Formula	Theory	Remark	200 °C forward rate constant per site at unit coverages, log10(k/s⁻¹)	300 °C forward rate constant per site at unit coverages, log10(k/s⁻¹)	400 °C forward rate constant per site at unit coverages, log10(k/s⁻¹)	log10(k_rev/s⁻¹) at 300 °C, per site at unit coverages
surface reaction CH3C(CH2)CHC(CH2)CH2* + O* ⟶ CH3C(CH)CHC(CH2)CH2* + OH* on the Ru(10-15) slab	harmonic transition-state theory on rev-vdW-DF2	this method missed its lab check on barriers	-8.2	-4.6	-2.0	-0.1